{"compound": "tetragonal SrNi2Ge2(101)", "space_group": "I4/mmm", "system": "11.5 Å thick film", "method": "r²SCAN", "E_vac − EF [eV]": 4.47}
{"compound": "monoclinic Pd2Ni3(001)", "space_group": "C2/m", "system": "16.4 Å thick film", "method": "GGA-PBE", "E_vac − EF [eV]": 4.83}